First-principles data

Al4 Hf1 Sc1 in #216 by PET-OMat-S (machine-learned potential) => lowest optical phonon at the zone centre (negative if imaginary) 143.6 cm⁻¹
Mo1 Nb2 Zn1 in #123, under uniaxial strain of -0.75% in the [110] direction by PET-OMat-S (machine-learned potential) => lowest optical phonon at the zone centre (negative if imaginary) 123.3 cm⁻¹
Ca1 Ga1 Lu1 Si1 in #38, using the CaLaGaSi cell parameters by LDA => density of states within about 0.2 eV of the Fermi level 0.670 states/eV per atom
CaTl2SiSe4 in I-42m by GGA-PBEsol => volume 27 Å³ per atom